[PET-OMat-S (machine-learned potential)] Sc3In3Sn2GeAl3 (space group P-1): atomic volume = 21.1 Å^3/atom
[GGA-PBEsol] CsAlO2 (space group I41/amd): formation energy per atom = -2.58 eV atom⁻¹